Simulation summary

| Compound | Space group | Method | Result |
|---|---|---|---|
| Ba2 Cu1 O3 | Immm | r2SCAN+rVV10 | crystal density 6.36 g/cc; decomposition energy (negative if stable) -35 meV per atom; cohesive energy 5.09 eV atom⁻¹ |
| B3 La3 N1 | R3m | r²SCAN | crystal density 5.69 g/cc; decomposition energy (negative if stable) 55 meV per atom; cohesive energy 5.75 eV atom⁻¹; electronic DOS g(E_F) 0.33 per eV per atom |
| Hf1 Nb3 S2 | Pmma | r2SCAN+rVV10 | crystal density 8.13 g/cc; cohesive energy 6.47 eV atom⁻¹; electronic DOS g(E_F) 0.454 per eV per atom |
| Al1 As1 S3 | C2/m | r2SCAN+rVV10 | crystal density 3.04 g/cc; decomposition energy (negative if stable) 51 meV per atom; cohesive energy 3.86 eV atom⁻¹ |